DFT results

1. wurtzite AlN (space group P6₃mc), complex formed by a C dopant on a N site and an O dopant on a N site, charge -1, spin 1/2, about Cs symmetry: r2SCAN on HSE06 geometries (remark: this charge is never the stable one) net spin on all the Al atoms 0.59 electrons, net spin on all the C atoms 0.00 electrons, net spin on all the N atoms 0.30 electrons, net spin on all the O atoms 0.10 electrons